* Sr2TaRuO6 [Fm-3m], Nb substituting for Ta, 1 in 4: PET-OMat-S (machine-learned potential) energy of substitution 1.00 eV
* Ga$_8$Te$_3$S$_5$ [No. 1], Se dopant on a S site (site 4 of 5), 1 in 10: PET-OMat-S+D3(BJ) (machine-learned potential) energy of substitution 0.21 eV
* HfZrCr$_4$ intermetallic [No. 216], vanadium dopant on a Cr site, 1 in 16: MACE-MPA-0 (machine-learned potential) energy of substitution 0.01 eV
* Pt$_2$AuCu$_5$ intermetallic [No. 139], Pd dopant on a Cu site (next to 8 Cu and 4 Pt), 1 in 20: r²SCAN+rVV10 energy of substitution -0.13 eV
* VMoRu intermetallic [No. 129], Fe dopant on a vanadium site, 1 in 8: DFT (PBEsol) energy of substitution 1.07 eV
* disodium tetraselenide (NaSe$_2$) [No. 122], Bi dopant on a Se site (4-fold site), 1 in 32: HSE06 hybrid DFT (remark: doubtful: it includes the strain energy of another functional's geometry) energy of substitution 1.26 eV
* Ca4N2ClI [R-3m], O substituting for N, 1 in 8: r²SCAN+D3(BJ) energy of substitution -2.32 eV
* inverse Heusler Mn2CoGe [F-43m], Zn substituting for Mn (next to 4 Ge and 4 Mn), 1 in 16: DFT (PBEsol) (remark: doubtful) energy of substitution 1.08 eV
* MgHgSe2 [Pmn21], I substituting for Se (next to 1 Hg and 3 Mg), 1 in 16: r²SCAN+SOC (remark: doubtful: it includes the strain energy of another functional's geometry) energy of substitution 0.95 eV
* hafnium zirconium aluminum carbide HfZr$_3$Al$_2$C$_2$ [No. 156], N dopant on a C site (next to 6 Zr), 1 in 8: r²SCAN+SOC energy of substitution -1.96 eV
* In2Si2O7 [C2/m], Y substituting for In, 1 in 8: SG4 (remark: doubtful: it includes the strain energy of another functional's geometry) energy of substitution -5.31 eV
* Ba3Ga2Al3 [P63/mmc], La substituting for Ba (14-fold site), 1 in 12: r2SCAN meta-GGA energy of substitution -0.58 eV
* Ti$_4$BiN$_2$S [No. 187], Sn dopant on a Ti site (site 1 of 2), 1 in 16: r²SCAN+SOC energy of substitution 6.21 eV
* copper zinc oxide Cu$_2$ZnO$_4$ [No. 160], Al dopant on a Zn site (6-fold site), 1 in 4: SOGGA (remark: doubtful: it includes the strain energy of another functional's geometry) energy of substitution -5.16 eV
* MgSc$_2$Au intermetallic [No. 123], Mn dopant on a Mg site, 1 in 8: DFT (PBEsol) energy of substitution 0.23 eV
* La$_2$Ag$_2$Al$_3$ intermetallic [No. 12], Ni dopant on an Al site (5-fold site), 1 in 12: HSE06 hybrid DFT energy of substitution 0.50 eV
* Nb$_2$WSi$_3$C$_6$ [No. 156], Sn dopant on a C site (site 1 of 6), 1 in 24: PET-OMAD-S (machine-learned potential) energy of substitution 5.36 eV
* V$_3$Co intermetallic [No. 223], Pd dopant on a Co site, 1 in 8: MACE-MPA-0 (machine-learned potential) energy of substitution 0.22 eV
* nickel copper germanide Ni$_5$CuGe$_2$ [No. 55], Si dopant on a Ge site, 1 in 8: DFT (PBEsol) energy of substitution -0.67 eV
* La$_3$Sn$_4$Bi intermetallic [No. 140], Sb dopant on a Bi site, 1 in 4: r²SCAN+SOC (remark: doubtful: it includes the strain energy of another functional's geometry) energy of substitution -0.58 eV
* yttrium nickel oxide Y$_2$Ni$_2$O$_7$ [No. 227], S dopant on an O site (next to 2 Ni), 1 in 28: r²SCAN+rVV10 energy of substitution 3.47 eV
* AgTe$_3$I [No. 53], S dopant on a Te site (3-fold site), 1 in 24: DFT-LDA (remark: doubtful: it includes the strain energy of another functional's geometry) energy of substitution -0.22 eV
* Na2NiGaF7 [Imma], Zn substituting for Na (site 1 of 2), 1 in 8: r2SCAN meta-GGA (remark: not the ground state) energy of substitution 4.33 eV
* HfZr$_4$Co$_5$ intermetallic [No. 123], Sc dopant on a Zr site (site 1 of 2), 1 in 16: DFT (PBEsol) energy of substitution -0.23 eV
* copper cadmium tin telluride Cu$_2$CdSnTe$_4$ [No. 121], In dopant on a Cd site, 1 in 4: DFT-LDA (remark: doubtful: it includes the strain energy of another functional's geometry) energy of substitution 0.21 eV
* magnesium cadmium tin arsenide MgCdSn$_2$As$_4$ [No. 82], Au dopant on a Cd site, 1 in 8: HSE06 hybrid DFT energy of substitution 1.45 eV
* orthorhombic zinc silicon nitride, S dopant on a N site (site 2 of 2), 1 in 16: r2SCAN meta-GGA (remark: doubtful) energy of substitution 4.02 eV
* magnesium zinc telluride MgZn$_2$Te$_3$ [No. 9], I dopant on a Te site (site 3 of 3), 1 in 18: PBEsol+D3(BJ) (remark: doubtful: it includes the strain energy of another functional's geometry) energy of substitution 0.96 eV
* Mg4Ag3In [P4/mmm], Tl substituting for In, 1 in 4: r2SCAN meta-GGA energy of substitution 0.25 eV
* tetragonal lead titanium oxide [No. 99], P dopant on a Ti site, 1 in 8: DFT (PBEsol) (remark: doubtful) energy of substitution 4.89 eV
* Heusler HoAg2In, Mg_In defect, 1 in 8: MACE-MPA-0 (machine-learned potential) energy of substitution 0.23 eV
* α-titanium aluminium carbide 312, P dopant on a C site, 1 in 16: PET-MAD-S 1.6 (machine-learned potential) energy of substitution 1.03 eV